| crystal | symmetry | method | average volume per atom [Å³ per atom] |
|---|---|---|---|
| FeRh<sub>6</sub>Cu | P4/mmm, tetragonal | r2SCAN meta-GGA | 13.4 |